At the BEEF-vdW level, LaGa<sub>6</sub>Al [#123] shows a mean atomic volume of 21 Å^3/atom.